First-principles data

crystal & space group & system & theory & result \\
\hline
CsRbCaH4 & I4mm & +3% shear strain between [100] and [001] & PBE0 & computed smallest direct gap 4.948 eV \\
Ga$_{4}$NSb$_{3}$ & Pmm2, No. 25 & - & DFT-LDA & density of states within about 0.2 eV of the Fermi level 0.112 states/eV per atom \\